First-principles data

According to r²SCAN, HfZrAuIn [P4mm] has a V_zz at the Hf nucleus of 12.1 ×10²¹ V/m², a hafnium electric field gradient (EFG) asymmetry parameter of 0.00, a magnitude of e²qQ/h at the Hf site of 983 MHz, a position of the highest-frequency peak in the hafnium NQR spectrum of 211 MHz, a V_zz at the Zr nucleus of 3.17 ×10²¹ V/m² and a zirconium electric field gradient (EFG) asymmetry parameter of 0.00. At the r²SCAN level, Li2Sr2ZrS5 [C2/m] shows a V_zz at the Li nucleus of 0.133 ×10²¹ V/m², a lithium electric field gradient (EFG) asymmetry parameter of 0.76, a magnitude of e²qQ/h at the Li site of 0.129 MHz, a position of the highest-frequency peak in the lithium NQR spectrum of 0.070 MHz, a V_zz at the Sr nucleus of 4.52 ×10²¹ V/m² and a strontium electric field gradient (EFG) asymmetry parameter of 0.25. At the r²SCAN level, BaPdCuSn2 [I-4m2] shows a V_zz at the Ba nucleus of -1.91 ×10²¹ V/m², a barium electric field gradient (EFG) asymmetry parameter of 0.00, a magnitude of e²qQ/h at the Ba site of 10.9 MHz, a position of the highest-frequency peak in the barium NQR spectrum of 5.46 MHz, a V_zz at the Pd nucleus of 2.33 ×10²¹ V/m² and a palladium electric field gradient (EFG) asymmetry parameter of 0.00. According to r2SCAN+rVV10, Y2PI2 [P-3m1] has a V_zz at the Y nucleus of -0.15 ×10²¹ V/m², an yttrium electric field gradient (EFG) asymmetry parameter of 0.00, a V_zz at the P nucleus of 0.25 ×10²¹ V/m², a phosphorus electric field gradient (EFG) asymmetry parameter of 0.00, a V_zz at the I nucleus of 5.21 ×10²¹ V/m² and an iodine electric field gradient (EFG) asymmetry parameter of 0.00. At the r²SCAN level, Mg3ZrFe8 [R3m] shows a V_zz at the Zr nucleus of -0.40 ×10²¹ V/m², a zirconium electric field gradient (EFG) asymmetry parameter of 0.00, a magnitude of e²qQ/h at the Zr site of 1.70 MHz and a position of the highest-frequency peak in the zirconium NQR spectrum of 0.510 MHz. At the r²SCAN level, Mg2FeB6 [Pbam] shows a V_zz at the Fe nucleus of 3.52 ×10²¹ V/m² and an iron electric field gradient (EFG) asymmetry parameter of 0.30. At the r²SCAN level, La2CoCuC [P4/mmm] shows a V_zz at the C nucleus of -2.98 ×10²¹ V/m² and a carbon electric field gradient (EFG) asymmetry parameter of 0.00. At the r²SCAN level, Ca4NiPt [C2/c] shows a V_zz at the Ni nucleus of 2.30 ×10²¹ V/m², a nickel electric field gradient (EFG) asymmetry parameter of 0.02, a magnitude of e²qQ/h at the Ni site of 9.01 MHz and a position of the highest-frequency peak in the nickel NQR spectrum of 4.50 MHz.